compound  symmetry  case  theory  remark  result
CGe2Si5  R3m, #160  -  DFT-LDA  -  DOS near E_F (about ±0.2 eV) 0.090 states/eV per atom
Ca2ZnNi2  Immm, #71  (100) in-plane biaxial strain of -0.8%  HSEsol  -  DOS near E_F (about ±0.2 eV) 0.381 states/eV per atom; strain-induced change in total energy 0.741 meV per atom; average of the two in-plane principal stresses (tension taken as positive) -0.695 GPa
FeIr7  Fm-3m  -  HSE  not the ground state  DOS near E_F (about ±0.2 eV) 0.636 states/eV per atom; electron spin polarization in an energy window around E_F -1.94 %; G_Hill 226.3 GPa; isotropic Young's modulus in the Voigt–Reuss–Hill (VRH) scheme 561.0 GPa; C11 587.6 GPa; C12 245.2 GPa
Si3C  Pmn21  -  GFN1-xTB (tight binding)  -  DOS near E_F (about ±0.2 eV) 0.051 states/eV per atom
EuIr2Ge2  I4/mmm, #139  -  GGA-PBEsol  -  DOS near E_F (about ±0.2 eV) 0.911 states/eV per atom; electron spin polarization in an energy window around E_F 63.76 %; maximum atom-resolved spin moment 6.712 Bohr magnetons
CdGa2Te4  R-3m  -  TM  -  DOS near E_F (about ±0.2 eV) 0.145 states/eV per atom
WRu  P42/mmc, #131  -  r²SCAN+SOC  -  DOS near E_F (about ±0.2 eV) 1.164 states/eV per atom
La3Sn  I4/mmm, #139  -  GGA-PBEsol  -  DOS near E_F (about ±0.2 eV) 1.266 states/eV per atom; average electron speed at the Fermi level 3.738 10⁵ m/s; G_Hill 24.66 GPa; isotropic Young's modulus in the Voigt–Reuss–Hill (VRH) scheme 62.93 GPa; C11 71.55 GPa; C12 51.27 GPa
Ni2CuAl  I4/mmm, #139  (001) in-plane biaxial strain of +1%  r²SCAN  -  DOS near E_F (about ±0.2 eV) 0.302 states/eV per atom; average electron speed at the Fermi level 7.176 10⁵ m/s; strain-induced change in total energy 1.019 meV per atom; average of the two in-plane principal stresses (tension taken as positive) 1.168 GPa
V2WRu  Fm-3m  at 3 GPa  LDA (VWN)  -  DOS near E_F (about ±0.2 eV) 0.606 states/eV per atom; average electron speed at the Fermi level 3.130 10⁵ m/s
CaPdTe  P-6m2, #187  -  AM05+SOC  -  DOS near E_F (about ±0.2 eV) 0.231 states/eV per atom; average electron speed at the Fermi level 4.209 10⁵ m/s
ZrTa2C  Cmmm  +1% biaxial strain in the (001) plane  r²SCAN  -  DOS near E_F (about ±0.2 eV) 0.546 states/eV per atom; average electron speed at the Fermi level 3.773 10⁵ m/s; strain-induced change in total energy 4.437 meV per atom; average of the two in-plane principal stresses (tension taken as positive) 4.251 GPa
TiPtSi  P63mc  -  r²SCAN+rVV10  -  DOS near E_F (about ±0.2 eV) 0.314 states/eV per atom
Co2InGe2  P-3m1  -  HSE  -  DOS near E_F (about ±0.2 eV) 0.243 states/eV per atom
Mn6InGaC2  Fm-3m, #225  uniaxial ε_[001] = +2%, ε_⊥ = 0  r²SCAN  -  DOS near E_F (about ±0.2 eV) 0.444 states/eV per atom; electron spin polarization in an energy window around E_F -39.37 %; maximum atom-resolved spin moment 3.295 Bohr magnetons; strain-induced change in total energy 3.967 meV per atom; longitudinal stress in uniaxial tension (+) or compression (−) 4.835 GPa
Zr2Zn2Ag2InAl  P-4m2  -  GGA-PBEsol  -  DOS near E_F (about ±0.2 eV) 0.375 states/eV per atom; G_Hill 27.70 GPa; isotropic Young's modulus in the Voigt–Reuss–Hill (VRH) scheme 76.86 GPa; C11 160.3 GPa; C12 78.07 GPa; C13 103.3 GPa
rock-salt indium monotelluride  -  +3% shear, axes [001] and [110]  HSE  -  DOS near E_F (about ±0.2 eV) 0.456 states/eV per atom; average electron speed at the Fermi level 9.862 10⁵ m/s; strain-induced change in total energy 1.222 meV per atom; shear stress 0.337 GPa
Y2Ni4SnSi3  Amm2, #38  -  HSE  -  DOS near E_F (about ±0.2 eV) 0.412 states/eV per atom
Zr5Mo  C2/m, #12  (001) in-plane biaxial strain of -1.2%  r²SCAN  -  DOS near E_F (about ±0.2 eV) 1.209 states/eV per atom; strain-induced change in total energy 3.369 meV per atom; average of the two in-plane principal stresses (tension taken as positive) -2.080 GPa
SrCuGa3  I4mm, #107  -  GGA-PBEsol  -  DOS near E_F (about ±0.2 eV) 0.345 states/eV per atom; G_Hill 36.46 GPa; isotropic Young's modulus in the Voigt–Reuss–Hill (VRH) scheme 92.38 GPa; C11 117.2 GPa; C12 17.37 GPa; C13 56.15 GPa
ZrIr  Cmcm, #63  -  AM05  -  DOS near E_F (about ±0.2 eV) 0.804 states/eV per atom
MgIrAgAl  F-43m, #216  lattice fixed to that of MgIrRhAl  HSE  -  DOS near E_F (about ±0.2 eV) 0.266 states/eV per atom; average electron speed at the Fermi level 10.79 10⁵ m/s
Cs2AgPbF6  Fm-3m, #225  -  HSE  -  DOS near E_F (about ±0.2 eV) 0.167 states/eV per atom; G_Hill 13.28 GPa; isotropic Young's modulus in the Voigt–Reuss–Hill (VRH) scheme 35.94 GPa; C11 58.49 GPa; C12 32.10 GPa; C44 13.33 GPa
ScGe (scandium monogermanide)  Cmcm, #63  (001)-plane biaxial strain: +1.6%, cell clamped out of plane  HSE  -  DOS near E_F (about ±0.2 eV) 0.389 states/eV per atom; average electron speed at the Fermi level 5.860 10⁵ m/s; strain-induced change in total energy 7.022 meV per atom; average of the two in-plane principal stresses (tension taken as positive) 3.527 GPa